Sc3BN4 (space group No. 36) | DFT-LDA | directionally averaged hole effective mass (harmonic mean): 1.249 m₀
HgZnS2 (space group P63mc) | PBE+U | directionally averaged hole effective mass (harmonic mean): 0.230 m₀
Ge4SSe2Te (space group No. 6), ε_[001] = +3%, uniaxial | rev-vdW-DF2 (remark: doubtful) | directionally averaged hole effective mass (harmonic mean): 0.504 m₀
Tl2LiBiCl6 (space group No. 123) | r2SCAN meta-GGA | directionally averaged hole effective mass (harmonic mean): 0.211 m₀
Mg2Cd3S4Se (space group No. 44) | DFT (PBEsol) | directionally averaged hole effective mass (harmonic mean): 0.451 m₀
β-quartz SiO2, ε_biax = -1% in the (11-20) plane | r2SCAN+D4 (remark: doubtful) | directionally averaged hole effective mass (harmonic mean): 2.407 m₀
proustite (Ag3AsS3) | DFT (PBE) | directionally averaged hole effective mass (harmonic mean): 0.647 m₀
Sn2SSe3 (space group C2) | DFT (PBEsol) | directionally averaged hole effective mass (harmonic mean): 0.385 m₀
Ba2YInSe5 (space group No. 36), ε_biax = +3% in the (001) plane | r2SCAN meta-GGA | directionally averaged hole effective mass (harmonic mean): 0.593 m₀ | E(ε) − E(0): 9.841 meV atom⁻¹ | half-trace of the in-plane stress tensor (compression negative): 1.730 GPa
Cd2SSe (space group No. 156), ε_biax = +1.5% in the (11-20) plane | PBE+D3(BJ) | directionally averaged hole effective mass (harmonic mean): 0.318 m₀
Cu2InGaO4 (space group No. 164), at p = 6 GPa | DFT (PBEsol) (remark: doubtful) | directionally averaged hole effective mass (harmonic mean): 2.908 m₀
Na2YAgBr6 (space group No. 225) | r2SCAN meta-GGA | directionally averaged hole effective mass (harmonic mean): 0.692 m₀
quartz-type GaAsO4, (0001) in-plane biaxial strain of +2%, no out-of-plane cell relaxation | DFT (PBE) (remark: doubtful) | directionally averaged hole effective mass (harmonic mean): 5.234 m₀
Y2ScInN4 (space group No. 119) | PW91 | directionally averaged hole effective mass (harmonic mean): 0.429 m₀
PbZnS2 (space group No. 187) | vdW-DF-C09 (remark: doubtful: the gap is so narrow that the bands may be inverted) | directionally averaged hole effective mass (harmonic mean): 1.183 m₀
α-quartz GeO2 (space group No. 154), ε_biax = +2% in the (0001) plane | revPBE (remark: doubtful) | directionally averaged hole effective mass (harmonic mean): 3.874 m₀